Computed values

Calculations on an In atom (bonded to 5 O; 2.53 Å from the defect) at an O vacancy (charge +2; the missing O was bonded to 3 In; nearest metals In at 2.1 Å, In at 2.5 Å, In at 2.8 Å, Zn at 3.0 Å and Zn at 3.3 Å) in amorphous In-Zn mixed oxide with a molar In-to-Zn ratio of 2:1 with r²SCAN (remark: such values missed their lab check, which had only other elements; a learned potential made the glass; includes a lasting rearrangement of the glass) yield a ¹¹⁵In quadrupolar coupling constant C_Q of 162 MHz and an electric field gradient asymmetry parameter of 0.44.
Calculations on an In atom (bonded to 5 O at 2.07 to 2.26 Å) in amorphous In-Zn mixed oxide with a molar In-to-Zn ratio of 1:3 (no defects, quench #7) with r²SCAN (remark: such values missed their lab check, which had only other elements; a learned potential made the glass) yield a ¹¹⁵In quadrupolar coupling constant C_Q of -198 MHz and an electric field gradient asymmetry parameter of 0.29.
Calculations on an In atom (bonded to 5 O at 2.08 to 2.21 Å) in amorphous InGaZnO_x (In/Ga/Zn molar ratio 5/1/3) (no defects, quench #5) with HSE06 on r2SCAN geometries (remark: such values missed their lab check, which had only other elements; a learned potential made the glass) yield a ¹¹⁵In quadrupolar coupling constant C_Q of 270 MHz.
Calculations on an In atom (bonded to 5 O; 3.03 Å from the defect) at interstitial H (charge +1; as a hydroxyl; nearest metals Zn at 2.5 Å, In at 2.8 Å, In at 2.9 Å, In at 2.9 Å and In at 3.0 Å) in amorphous InGaZnO_x (In/Ga/Zn molar ratio 10/1/1) with HSE06 on r2SCAN geometries (remark: such values missed their lab check, which had only other elements; a learned potential made the glass; the sign means little, as η is near 1) yield a ¹¹⁵In quadrupolar coupling constant C_Q of -202 MHz.
With HSE06 on r2SCAN geometries, we obtain for an In atom (bonded to 6 O; 3.84 Å from the defect) at an O vacancy holding two H (charge +2; as one H on metal and a hydroxyl; the missing O was bonded to 1 In and 2 Zn; nearest metals Zn at 1.9 Å, Zn at 2.0 Å, In at 2.1 Å, In at 3.3 Å and Ga at 3.4 Å) in amorphous InGaZnO_x (In/Ga/Zn molar ratio 3/1/2) (remark: such values missed their lab check, which had only other elements; a learned potential made the glass) a ¹¹⁵In quadrupolar coupling constant C_Q of -188 MHz.
With LAK on r2SCAN geometries, we obtain for an In atom (neighbours O at 2.11, 2.15, 2.26 and 2.28 Å; H at 1.76 Å; nearest metal Zn at 3.00 Å; 1.76 Å from the defect) at an O vacancy with one H 4.2 Å away (charge +1; as H on metal; the missing O was bonded to 3 In and 1 Zn; the metals nearest to the vacant site are In at 2.0 Å, In at 2.3 Å, In at 2.5 Å, Zn at 2.6 Å and Zn at 2.6 Å) in amorphous In-Zn mixed oxide with a molar In-to-Zn ratio of 1:1 (remark: such values missed their lab check, which had only other elements; a learned potential made the glass) a ¹¹⁵In quadrupolar coupling constant C_Q of -256 MHz and an electric field gradient asymmetry parameter of 0.52.
With r²SCAN, we obtain for an In atom (bonded to 5 O at 2.08 to 2.20 Å) in amorphous In-Ga-Zn oxide (In:Ga:Zn = 3:2:1) (defect-free, quenched sample 3) (remark: such values missed their lab check, which had only other elements; a learned potential made the glass) a ¹¹⁵In quadrupolar coupling constant C_Q of 223 MHz and an electric field gradient asymmetry parameter of 0.26.
With r²SCAN, we obtain for an In atom (neighbours O at 2.09, 2.14, 2.19 and 2.30 Å; H at 1.75 Å; nearest metal Zn at 3.22 Å; 1.75 Å from the defect) at an O vacancy holding two H (charge 0; as two H on metals; the missing O was bonded to 3 In; nearest metals In at 2.0 Å, In at 2.3 Å, In at 2.5 Å, Zn at 2.9 Å and In at 3.4 Å) in amorphous In-Zn mixed oxide with a molar In-to-Zn ratio of 5:1 (remark: such values missed their lab check, which had only other elements; a learned potential made the glass) a ¹¹⁵In quadrupolar coupling constant C_Q of -304 MHz and an electric field gradient asymmetry parameter of 0.40.
With LAK on r2SCAN geometries, we obtain for an In atom (bonded to 6 O; 3.08 Å from the defect) at an O vacancy (charge +2; the missing O was bonded to 4 In; nearest metals In at 2.4 Å, In at 2.4 Å, In at 2.4 Å, In at 2.5 Å and In at 3.1 Å) in amorphous In2O3 (remark: such values missed their lab check, which had only other elements; a learned potential made the glass; the sign means little, as η is near 1) a ¹¹⁵In quadrupolar coupling constant C_Q of 147 MHz.
Calculations on an In atom (bonded to 5 O at 2.08 to 2.15 Å) in amorphous InGaZnO_x (In/Ga/Zn molar ratio 5/1/6) (no defects, quench #5) with r²SCAN (remark: such values missed their lab check, which had only other elements; a learned potential made the glass) yield a ¹¹⁵In quadrupolar coupling constant C_Q of 245 MHz and an electric field gradient asymmetry parameter of 0.40.
Calculations on an In atom (bonded to 4 O; to 5 O without the defect; 2.64 Å from the defect) at an O vacancy (charge +2; the missing O was bonded to 2 In and 2 Zn; nearest metals Zn at 2.2 Å, In at 2.5 Å, Zn at 2.6 Å, In at 2.6 Å and Zn at 3.3 Å) in amorphous In-Zn mixed oxide with a molar In-to-Zn ratio of 1:2 with r²SCAN (remark: such values missed their lab check, which had only other elements; a learned potential made the glass) yield a ¹¹⁵In quadrupolar coupling constant C_Q of 164 MHz and an electric field gradient asymmetry parameter of 0.66.
With HSE06 on r2SCAN geometries, we obtain for an In atom (bonded to 5 O; 2.55 Å from the defect) at interstitial H (charge -1; as H on metal; nearest metals Zn at 1.6 Å, In at 2.3 Å, In at 2.6 Å, Zn at 3.7 Å and Ga at 3.7 Å) in amorphous InGaZnO_x (In/Ga/Zn molar ratio 3/1/1) (remark: such values missed their lab check, which had only other elements; a learned potential made the glass; usually not the lowest form at this charge; includes a lasting rearrangement of the glass) a ¹¹⁵In quadrupolar coupling constant C_Q of -289 MHz.
Calculations on an In atom (bonded to 6 O; 3.76 Å from the defect) at an O vacancy (charge +2; the missing O was bonded to 1 In and 2 Ga; nearest metals Ga at 2.1 Å, In at 2.3 Å, Ga at 3.1 Å, Ga at 3.5 Å and In at 3.6 Å) in amorphous In-Ga mixed oxide with a molar In-to-Ga ratio of 1:5 with LAK on r2SCAN geometries (remark: such values missed their lab check, which had only other elements; a learned potential made the glass) yield a ¹¹⁵In quadrupolar coupling constant C_Q of 364 MHz.
Calculations on an In atom (bonded to 6 O; 3.78 Å from the defect) at interstitial H (charge +1; as a hydroxyl; nearest metals Ga at 2.5 Å, In at 2.6 Å, In at 2.9 Å, In at 3.0 Å and In at 3.1 Å) in amorphous In-Ga oxide (In:Ga = 3:1) with r²SCAN (remark: such values missed their lab check, which had only other elements; a learned potential made the glass) yield a ¹¹⁵In quadrupolar coupling constant C_Q of 280 MHz and an electric field gradient asymmetry parameter of 0.89.
Calculations on an In atom (bonded to 6 O; 3.32 Å from the defect) at an O vacancy with one H 4.4 Å away (charge +1; as H on metal; the missing O was bonded to 1 In and 2 Ga; the metals nearest to the vacant site are Ga at 2.1 Å, Ga at 2.5 Å, In at 2.7 Å, In at 3.1 Å and Ga at 3.2 Å) in amorphous In-Ga mixed oxide with a molar In-to-Ga ratio of 2:1 with LAK on r2SCAN geometries (remark: such values missed their lab check, which had only other elements; a learned potential made the glass) yield a ¹¹⁵In quadrupolar coupling constant C_Q of -225 MHz.
Calculations on an In atom (bonded to 4 O; to 6 O without the defect; 3.44 Å from the defect) at an O vacancy (charge +2; the missing O was bonded to 1 In and 2 Ga; nearest metals Ga at 2.1 Å, Ga at 2.3 Å, In at 3.2 Å, In at 3.4 Å and Ga at 3.5 Å) in amorphous In-Ga-Zn oxide (In:Ga:Zn = 1:2:1) with LAK on r2SCAN geometries (remark: such values missed their lab check, which had only other elements; a learned potential made the glass; the structure isn't a minimum in HSE06; includes a lasting rearrangement of the glass) yield a ¹¹⁵In quadrupolar coupling constant C_Q of -232 MHz.
With LAK on r2SCAN geometries, we obtain for an In atom (bonded to 6 O; 3.53 Å from the defect) at an O vacancy (charge +2; the missing O was bonded to 2 In and 1 Ga; nearest metals In at 2.0 Å, Ga at 2.1 Å, Ga at 2.5 Å, In at 2.7 Å and Ga at 3.3 Å) in a-InGaZnO4 obtained at a quenching rate of 3 K ps⁻¹ (remark: such values missed their lab check, which had only other elements; a learned potential made the glass) a ¹¹⁵In quadrupolar coupling constant C_Q of -111 MHz.
Calculations on an In atom (bonded to 5 O; 3.11 Å from the defect) at an O vacancy holding two H (charge 0; as two H on metals; the missing O was bonded to 3 In; nearest metals In at 1.9 Å, In at 2.1 Å, In at 2.3 Å, In at 3.1 Å and Ga at 3.4 Å) in amorphous InGaZnO_x (In/Ga/Zn molar ratio 2/1/1) with LAK on r2SCAN geometries (remark: such values missed their lab check, which had only other elements; a learned potential made the glass) yield a ¹¹⁵In quadrupolar coupling constant C_Q of 79 MHz.
With LAK on r2SCAN geometries, we obtain for an In atom (with a share of the trapped electrons; neighbours O at 2.10, 2.13 and 2.14 Å; nearest metal In at 2.74 Å; 3.69 Å from the defect) at interstitial H (charge -1; as a hydroxyl; nearest metals Zn at 2.5 Å, In at 2.5 Å, In at 2.7 Å, In at 2.8 Å and In at 3.0 Å) in amorphous In-Ga-Zn oxide (In:Ga:Zn = 4:1:1) (remark: such values missed their lab check, which had only other elements; a learned potential made the glass; metals trap two of the electrons, and in HSE06 such forms are almost never as stable as charge +1; includes a lasting rearrangement of the glass) a ¹¹⁵In quadrupolar coupling constant C_Q of -316 MHz and an electric field gradient asymmetry parameter of 0.70.
Calculations on an In atom (bonded to 6 O at 2.10 to 2.32 Å) in amorphous In-Ga-Zn oxide (In:Ga:Zn = 1:4:1) (defect-free, quenched sample 4) with HSE06 on r2SCAN geometries (remark: such values missed their lab check, which had only other elements; a learned potential made the glass) yield a ¹¹⁵In quadrupolar coupling constant C_Q of 171 MHz.
Calculations on an In atom (bonded to 4 O; to 5 O without the defect; 2.34 Å from the defect) at an O vacancy (charge 0; the missing O was bonded to 2 In, 1 Ga and 1 Zn; nearest metals In at 1.8 Å, Zn at 1.9 Å, In at 2.3 Å, Zn at 3.2 Å and Ga at 3.2 Å) in amorphous In-Ga-Zn oxide (In:Ga:Zn = 1:3:2) with LAK on r2SCAN geometries (remark: such values missed their lab check, which had only other elements; a learned potential made the glass; includes a lasting rearrangement of the glass; the sign means little, as η is near 1) yield a ¹¹⁵In quadrupolar coupling constant C_Q of 227 MHz.
With r²SCAN, we obtain for an In atom (bonded to 5 O; to 4 O without the defect; 2.72 Å from the defect) at interstitial H (charge -1; as a hydroxyl; nearest metals Ga at 2.5 Å, In at 2.6 Å, In at 2.7 Å, In at 3.0 Å and In at 3.2 Å) in amorphous InGaZnO_x (In/Ga/Zn molar ratio 2/3/1) (remark: such values missed their lab check, which had only other elements; a learned potential made the glass; it may ionize in a larger cell; metals trap two of the electrons, and in HSE06 such forms are almost never as stable as charge +1) a ¹¹⁵In quadrupolar coupling constant C_Q of -233 MHz and an electric field gradient asymmetry parameter of 0.76.
With r²SCAN, we obtain for an In atom (bonded to 6 O at 2.17 to 2.30 Å) in amorphous In-Ga mixed oxide with a molar In-to-Ga ratio of 1:1 (no defects, quench #8) (remark: such values missed their lab check, which had only other elements; a learned potential made the glass) a ¹¹⁵In quadrupolar coupling constant C_Q of -193 MHz and an electric field gradient asymmetry parameter of 0.47.
Calculations on an In atom (bonded to 6 O; 3.90 Å from the defect) at an O vacancy (charge +2; the missing O was bonded to 1 In and 3 Zn; nearest metals Zn at 1.8 Å, Zn at 2.0 Å, Zn at 2.2 Å, In at 2.4 Å and Ga at 3.5 Å) in amorphous InGaZnO_x (In/Ga/Zn molar ratio 1/1/4) with HSE06 on r2SCAN geometries (remark: such values missed their lab check, which had only other elements; a learned potential made the glass; the sign means little, as η is near 1) yield a ¹¹⁵In quadrupolar coupling constant C_Q of 158 MHz.
Calculations on an In atom (bonded to 5 O; 3.65 Å from the defect) at an O vacancy holding one H (charge +1; as H on metal; the missing O was bonded to 2 In and 2 Zn; nearest metals Zn at 1.9 Å, In at 2.2 Å, In at 2.4 Å, Zn at 2.7 Å and Zn at 3.6 Å) in amorphous In-Zn mixed oxide with a molar In-to-Zn ratio of 1:5 with r²SCAN (remark: such values missed their lab check, which had only other elements; a learned potential made the glass) yield a ¹¹⁵In quadrupolar coupling constant C_Q of 324 MHz and an electric field gradient asymmetry parameter of 0.65.